DFT results

Formula  Space group  Theory  Result
BaP<sub>2</sub>O<sub>6</sub>  P2<sub>1</sub>2<sub>1</sub>2<sub>1</sub>, no. 19  HSE  calculated lowest direct bandgap 7.39 eV; calculated SOC-corrected band gap 7.39 eV
CsYVS<sub>4</sub>  P2<sub>1</sub>/m, no. 11  r²SCAN+rVV10  principal component of the electric field gradient at the cesium site -6.44 ×10²¹ V/m²; quadrupole asymmetry parameter for cesium 0.59; magnitude of the Cs quadrupole coupling constant 0.534 MHz; maximum cesium nuclear quadrupole resonance (NQR) frequency 0.110 MHz; principal component of the electric field gradient at the yttrium site -6.06 ×10²¹ V/m²; quadrupole asymmetry parameter for yttrium 0.94